First-principles data

We ran HSE06 on r2SCAN geometries on an O atom (bonded to 2 Ga and 1 Zn at 1.88 to 1.98 Å) in low-density amorphous InGaZnO4 (5.24 g/cm³) (defect-free, quenched sample 2) (remark: such values missed their lab check; a learned potential made the glass) and found that its nuclear quadrupole coupling constant C_Q of ¹⁷O is 5.45 MHz.